DFT results

Nb₂SrBaO₆ (space group Fm-3m, cubic)
functional: DFT (r2SCAN)
remark: doubtful: it includes the strain energy of another functional's geometry
energy of mixing from SrNbO3 and BaNbO3 in the Pm-3m structure: 4.476 meV/atom